Within LAK on r²SCAN geometries, an O atom (bonded to 2 In and 1 Ga; to 3 In and 1 Ga without the defect; 2.02 Å from the defect) at interstitial H (charge -1; as a hydroxyl; nearest metals In at 2.5 Å, In at 2.7 Å, In at 2.7 Å, In at 2.7 Å and In at 2.8 Å) in amorphous In-Ga-O with In:Ga = 3:1 (remark: such values missed their lab check; a learned potential made the glass; it may ionize in a larger cell; metals trap two of the electrons, and in HSE06 such forms are almost never as stable as charge +1) is found to have an electric quadrupole coupling constant C_Q of the O-17 nucleus of 3.79 MHz.
Within HSE06 on r²SCAN geometries, an O atom (bonded to 1 In, 1 Ga and 2 Zn; 3.95 Å from the defect) at interstitial H (charge +1; as a hydroxyl; nearest metals Zn at 2.5 Å, In at 2.6 Å, Zn at 2.6 Å, In at 2.8 Å and In at 3.0 Å) in amorphous InGaZnO4 of low density (4.75 g/cm³) (remark: such values missed their lab check; a learned potential made the glass) is found to have an electric quadrupole coupling constant C_Q of the O-17 nucleus of 2.77 MHz.
Within r²SCAN, an O atom (bonded to 2 In and 1 Ga at 1.89 to 2.07 Å) in amorphous 2:1:3 indium-gallium-zinc oxide (defect-free, melt-quenched sample 2) (remark: such values missed their lab check; a learned potential made the glass) is found to have an electric quadrupole coupling constant C_Q of the O-17 nucleus of 4.53 MHz and an asymmetry ηQ of the quadrupole coupling tensor of 0.67.
Within r²SCAN, an O atom (bonded to 1 In, 1 Ga and 2 Zn; 3.65 Å from the defect) at an O vacancy (charge +2; the missing O was bonded to 1 In, 2 Ga and 1 Zn; nearest metals Zn at 2.0 Å, In at 2.1 Å, Ga at 2.2 Å, Ga at 2.3 Å and In at 3.7 Å) in amorphous In-Ga-Zn oxide (In:Ga:Zn = 3:1:2) (remark: such values missed their lab check; a learned potential made the glass; includes a lasting rearrangement of the glass) is found to have an electric quadrupole coupling constant C_Q of the O-17 nucleus of -3.23 MHz and an asymmetry ηQ of the quadrupole coupling tensor of 0.50.
An O atom (bonded to 4 In at 2.12 to 2.29 Å) in amorphous 10:1:1 indium-gallium-zinc oxide (defect-free, melt-quenched sample 2) was studied in r²SCAN (remark: such values missed their lab check; a learned potential made the glass), where its electric quadrupole coupling constant C_Q of the O-17 nucleus equals -2.95 MHz and its asymmetry ηQ of the quadrupole coupling tensor equals 0.47.
An O atom (bonded to 2 In and 1 Zn; to 2 In and 2 Zn without the defect; 2.25 Å from the defect) at interstitial H (charge -1; as H on metal; nearest metals Zn at 1.7 Å, In at 1.8 Å, Zn at 2.6 Å, Ga at 3.2 Å and Zn at 3.2 Å) in amorphous 1:1:4 indium-gallium-zinc oxide was studied in r²SCAN (remark: such values missed their lab check; a learned potential made the glass; usually not the lowest form at this charge; the sign means little, as η is near 1), where its electric quadrupole coupling constant C_Q of the O-17 nucleus equals 4.22 MHz and its asymmetry ηQ of the quadrupole coupling tensor equals 0.92.
An O atom (bonded to 2 Ga and 1 Zn; 2.74 Å from the defect) at an O vacancy (charge 0; the missing O was bonded to 1 In and 3 Ga; nearest metals Ga at 1.4 Å, Ga at 1.5 Å, Ga at 2.4 Å, In at 2.4 Å and Ga at 3.2 Å) in amorphous 1:3:2 indium-gallium-zinc oxide was studied in HSE06 on r²SCAN geometries (remark: such values missed their lab check; a learned potential made the glass), where its electric quadrupole coupling constant C_Q of the O-17 nucleus equals -6.03 MHz.
An O atom (bonded to 3 In and 1 Zn; 3.94 Å from the defect) at an O vacancy (charge 0; the missing O was bonded to 3 In; nearest metals In at 1.8 Å, In at 1.9 Å, In at 2.5 Å, In at 3.2 Å and Zn at 3.5 Å) in amorphous 2:1:2 indium-gallium-zinc oxide was studied in LAK on r²SCAN geometries (remark: such values missed their lab check; a learned potential made the glass), where its electric quadrupole coupling constant C_Q of the O-17 nucleus equals -2.36 MHz.
Within HSE06 on r²SCAN geometries, an O atom (bonded to 2 Ga and 1 Zn; 3.37 Å from the defect) at interstitial H (charge -1; as a hydroxyl; nearest metals Zn at 2.5 Å, In at 2.6 Å, Zn at 2.6 Å, Zn at 2.9 Å and Zn at 3.0 Å) in amorphous 1:1:2 indium-gallium-zinc oxide (remark: such values missed their lab check; a learned potential made the glass; it may ionize in a larger cell; metals trap two of the electrons, and in HSE06 such forms are almost never as stable as charge +1; includes a lasting rearrangement of the glass) is found to have an electric quadrupole coupling constant C_Q of the O-17 nucleus of 5.16 MHz.
An O atom (bonded to 2 In, 1 Ga and 1 Zn at 1.87 to 2.30 Å) in amorphous 5:1:6 indium-gallium-zinc oxide (defect-free, melt-quenched sample 4) was studied in LAK on r²SCAN geometries (remark: such values missed their lab check; a learned potential made the glass), where its electric quadrupole coupling constant C_Q of the O-17 nucleus equals -2.48 MHz.
An O atom (bonded to 1 In and 2 Ga at 1.88 to 2.14 Å) in amorphous 2:2:1 indium-gallium-zinc oxide (defect-free, melt-quenched sample 6) was studied in r²SCAN with semicore states (remark: such values missed their lab check; a learned potential made the glass), where its electric quadrupole coupling constant C_Q of the O-17 nucleus equals 6.24 MHz.
An O atom (bonded to 1 Ga and 2 Zn; 3.91 Å from the defect) at interstitial H (charge -1; as H on metal; nearest metals Zn at 1.6 Å, Zn at 1.7 Å, Zn at 2.4 Å, Zn at 2.8 Å and Ga at 3.5 Å) in amorphous Ga-Zn-O with Ga:Zn = 2:1 was studied in LAK on r²SCAN geometries (remark: such values missed their lab check; a learned potential made the glass; usually not the lowest form at this charge; includes a lasting rearrangement of the glass), where its electric quadrupole coupling constant C_Q of the O-17 nucleus equals -3.44 MHz.
An O atom (bonded to 3 Ga at 1.87 to 1.93 Å) in amorphous In-Ga-Zn oxide (In:Ga:Zn = 1:3:6) (defect-free, quenched sample 2) was studied in r²SCAN with semicore states (remark: such values missed their lab check; a learned potential made the glass), where its electric quadrupole coupling constant C_Q of the O-17 nucleus equals 5.22 MHz.
Within r²SCAN with semicore states, an O atom (bonded to 4 In at 2.18 to 2.47 Å) in amorphous 5:1:3 indium-gallium-zinc oxide (defect-free, melt-quenched sample 1) (remark: such values missed their lab check; a learned potential made the glass) is found to have an electric quadrupole coupling constant C_Q of the O-17 nucleus of 2.69 MHz.
An O atom (bonded to 1 In, 1 Ga and 1 Zn; 2.79 Å from the defect) at an O vacancy (charge 0; the missing O was bonded to 2 Ga and 1 Zn; nearest metals Ga at 1.4 Å, Ga at 1.5 Å, Zn at 2.1 Å, Ga at 2.8 Å and Ga at 3.7 Å) in amorphous 2:1:1 indium-gallium-zinc oxide was studied in LAK on r²SCAN geometries (remark: such values missed their lab check; a learned potential made the glass), where its electric quadrupole coupling constant C_Q of the O-17 nucleus equals 4.73 MHz.
An O atom (bonded to 2 In and 2 Zn at 2.02 to 2.12 Å) in amorphous In-Ga-Zn oxide (In:Ga:Zn = 4:2:3) (defect-free, quenched sample 1) was studied in r²SCAN with semicore states (remark: such values missed their lab check; a learned potential made the glass), where its electric quadrupole coupling constant C_Q of the O-17 nucleus equals 2.30 MHz.
An O atom (bonded to 2 Ga and 1 Zn; 3.36 Å from the defect) at an O vacancy holding one H (charge -1; as H on metal; the missing O was bonded to 3 Ga; nearest metals Ga at 1.8 Å, Ga at 2.0 Å, Ga at 2.3 Å, In at 2.8 Å and Ga at 2.9 Å) in amorphous 1:4:1 indium-gallium-zinc oxide was studied in LAK on r²SCAN geometries (remark: such values missed their lab check; a learned potential made the glass; metals trap two of the electrons, and in HSE06 such forms are almost never as stable as charge +1; includes a lasting rearrangement of the glass), where its electric quadrupole coupling constant C_Q of the O-17 nucleus equals 4.10 MHz.
An O atom (bonded to 4 In; 3.49 Å from the defect) (the lower in coupling of 2 such) at interstitial H (charge +1; as a hydroxyl; nearest metals In at 2.4 Å, In at 2.4 Å, In at 2.8 Å, In at 2.9 Å and In at 3.3 Å) in amorphous In2O3 was studied in HSE06 on r²SCAN geometries (remark: such values missed their lab check; a learned potential made the glass; the sign means little, as η is near 1), where its electric quadrupole coupling constant C_Q of the O-17 nucleus equals -2.45 MHz.
An O atom (bonded to 2 Ga and 2 Zn; 2.81 Å from the defect) at an O vacancy holding one H (charge -1; as H on metal; the missing O was bonded to 2 Ga and 2 Zn; nearest metals Ga at 1.8 Å, Zn at 2.6 Å, Zn at 2.8 Å, Zn at 3.3 Å and Zn at 3.4 Å) in amorphous Ga-Zn-O with Ga:Zn = 1:2 was studied in r²SCAN (remark: such values missed their lab check; a learned potential made the glass; metals trap two of the electrons, and in HSE06 such forms are almost never as stable as charge +1; includes a lasting rearrangement of the glass; the sign means little, as η is near 1), where its electric quadrupole coupling constant C_Q of the O-17 nucleus equals -2.56 MHz and its asymmetry ηQ of the quadrupole coupling tensor equals 0.97.
Within r²SCAN with semicore states, an O atom (bonded to 3 In and 1 Zn at 2.10 to 2.28 Å) (the higher in coupling of 2 such) in amorphous In-Zn-O with In:Zn = 1:1 (defect-free, melt-quenched sample 1) (remark: such values missed their lab check; a learned potential made the glass) is found to have an electric quadrupole coupling constant C_Q of the O-17 nucleus of -2.21 MHz.
An O atom (bonded to 3 In and 1 Zn; 3.88 Å from the defect) at an O vacancy (charge 0; the missing O was bonded to 1 In, 1 Ga and 1 Zn; nearest metals Ga at 1.6 Å, Zn at 1.8 Å, In at 2.0 Å, Zn at 3.4 Å and Ga at 3.5 Å) in amorphous 1:2:1 indium-gallium-zinc oxide was studied in HSE06 on r²SCAN geometries (remark: such values missed their lab check; a learned potential made the glass), where its electric quadrupole coupling constant C_Q of the O-17 nucleus equals -2.66 MHz.
An O atom (bonded to 2 In and 2 Ga; 3.67 Å from the defect) at interstitial H (charge -1; as a hydroxyl; nearest metals Ga at 2.5 Å, In at 2.5 Å, Ga at 2.6 Å, Ga at 3.0 Å and Ga at 3.0 Å) in amorphous 2:3:1 indium-gallium-zinc oxide was studied in HSE06 on r²SCAN geometries (remark: such values missed their lab check; a learned potential made the glass; it may ionize in a larger cell; metals trap two of the electrons, and in HSE06 such forms are almost never as stable as charge +1), where its electric quadrupole coupling constant C_Q of the O-17 nucleus equals -2.60 MHz.
An O atom (bonded to 3 In; 2.26 Å from the defect) at an O vacancy (charge +2; the missing O was bonded to 3 In and 1 Ga; nearest metals Ga at 2.1 Å, In at 2.2 Å, In at 2.6 Å, In at 2.6 Å and Ga at 3.3 Å) in amorphous In-Ga-O with In:Ga = 2:1 was studied in r²SCAN (remark: such values missed their lab check; a learned potential made the glass), where its electric quadrupole coupling constant C_Q of the O-17 nucleus equals 5.91 MHz and its asymmetry ηQ of the quadrupole coupling tensor equals 0.68.
An O atom (bonded to 3 Ga; 3.86 Å from the defect) (the lower in coupling of 2 such) at interstitial H (charge -1; as H on metal; nearest metals Ga at 1.5 Å, In at 3.0 Å, In at 3.0 Å, Ga at 3.1 Å and Ga at 3.2 Å) in amorphous In-Ga-O with In:Ga = 1:2 was studied in r²SCAN (remark: such values missed their lab check; a learned potential made the glass; usually not the lowest form at this charge), where its electric quadrupole coupling constant C_Q of the O-17 nucleus equals 3.62 MHz and its asymmetry ηQ of the quadrupole coupling tensor equals 0.21.